Simulation summary

| crystal | symmetry | system | method | theoretical band gap [eV] |
|---|---|---|---|---|
| FePd<sub>2</sub>SeS | Ima2, #46 | - | HSE06 | 0.00 |
| ZrNiSi(100) surface | Imm2, #44 | film thickness 9.8 Å | MS1 | 0.00 |